Task: estimate the r2SCAN+rVV10 result for InTaO4(110) deposited on GdAlO3(100).
Answer: separation work 1.71 J m-2, shortest interfacial contact distance 2.14 Å and interface dipole 0.953 eV

Task: estimate the r2SCAN+rVV10 result for CaF2(111) deposited on Ta2O5(110).
Answer: separation work 0.841 J m-2, shortest interfacial contact distance 2.09 Å and interface dipole -0.747 eV

Task: estimate the r2SCAN+rVV10 result for Im-3m Li(110) on P21/m PbTi3O7(001).
Answer: shortest interfacial contact distance 1.76 Å and interface dipole -0.331 eV

Q: What does a learned potential, on a structure that it relaxed and DFT didn't give for AlLu [Pm-3m] (partner: sapphire(0001), face: (1 1 1))?
A: The work of adhesion Wad with α-Al₂O₃(0001) from a machine-learning potential (structure relaxed with that potential, not DFT) is 2.91 J m-2.

Q: What does r2SCAN+rVV10 give for Fm-3m MgO(100) on P-4m2 AlGaAs2(100) [zincblende (110)]?
A: The separation work is 0.535 J m-2, the shortest interfacial contact distance is 1.88 Å and the interface dipole is -2.32 eV.

Task: estimate the r2SCAN result for Ge2Si2O7 [C2/c].
Answer: magnetic moment per atom 0.00 μB per atom

Q: What does r2SCAN+rVV10 give for P6422 TaSi2(10-10) on Fm-3m CaF2(110)?
A: The shortest interfacial contact distance is 2.22 Å and the interface dipole is 1.97 eV.

Task: estimate the r2SCAN+rVV10 result for Li3TaO4(001) deposited on AuBr(001).
Answer: separation work 0.267 J m-2, shortest interfacial contact distance 3.20 Å and interface dipole 0.297 eV

Task: estimate the r2SCAN result for Mn2TiNa2As2O2 [I4/mmm].
Answer: density ρ 4.76 g/cm³ and atomisation energy per atom 4.27 eV atom⁻¹

Task: estimate the r2SCAN+rVV10 with HSE06 band edges result for R-3m CdCl2(0001) on P-3m1 AgScSe2(0001), fit 2.
Answer: valence band offset of CdCl2 with respect to AgScSe2 -4.67 eV and conduction band offset of CdCl2 with respect to AgScSe2 -1.16 eV

Task: estimate the r2SCAN+rVV10 with HSE06 band edges result for InGaP2(001) [zincblende (100)] covered by YCuS2(100).
Answer: valence band offset of YCuS2 with respect to InGaP2 -0.907 eV and conduction band offset of YCuS2 with respect to InGaP2 -0.0362 eV

Q: What does r2SCAN+rVV10 give for Fm-3m Au(111) on I-4 ZnAl2Se4(001) (remark: this method failed a lab check: work of separation)?
A: The separation work is 0.862 J m-2.

Q: What does r2SCAN+rVV10 with HSE06 band edges give for a TbHg(110)/AlNbO4(110) Schottky contact (remark: this method failed a lab check: a barrier's change between two metals on one substrate; 4f levels left out)?
A: The n-type Schottky barrier height is 0.470 eV and the p-type Schottky barrier height is 4.65 eV.

Q: What does r2SCAN+rVV10 with HSE06 band edges give for F-43m GaAs(110) on Pm-3m SrTiO3(110)?
A: The valence band offset of GaAs with respect to SrTiO3 is 3.16 eV and the conduction band offset of GaAs with respect to SrTiO3 is 1.13 eV.
In experiments on the interface of GaAs with SrTiO3, the conduction band offset is 0.6 eV (in size, film, oxide grown by MBE, XPS). In experiments on the interface of SrTiO3 with GaAs, the valence band offset is 2.5 eV (GaAs's edge is the higher).

Task: estimate the r2SCAN+rVV10 result for Ti(0001) deposited on ScAl3N4(010) [wurtzite (11-20)] (remark: this method failed a lab check: work of separation).
Answer: separation work 3.06 J m-2

Task: estimate the r2SCAN result for ZrN (10-11) [P63/mmc].
Answer: surface energy 2.27 J m-2